Within DFT-r2SCAN, orthorhombic silver telluride (Cmcm) (remark: doubtful) is found to have a Poisson's ratio νH in the Hill approximation of 0.338 and a longitudinal sound velocity vl (polycrystalline) of 2.444 km s⁻¹.